When an O atom (bonded to 2 Ga and 1 Zn; 3.10 Å from the defect) at interstitial H (charge -1; as a hydroxyl; nearest metals Ga at 2.5 Å, Ga at 2.7 Å, In at 2.8 Å, Ga at 3.2 Å and Zn at 3.2 Å) in non-crystalline InGaZnO4 is calculated with LAK on r2SCAN geometries (remark: such values missed their lab check; a learned potential made the glass; it may ionize in a larger cell; metals trap two of the electrons, and in HSE06 such forms are almost never as stable as charge +1; includes a lasting rearrangement of the glass), the quadrupole coupling C_Q of ¹⁷O is 4.40 MHz.